Calculated properties

[DFT-HSE06] Ba2GaSn (Amm2): density of states within about 0.2 eV of the Fermi energy = 0.583 states/eV per atom, average Fermi velocity = 2.553 10⁵ m/s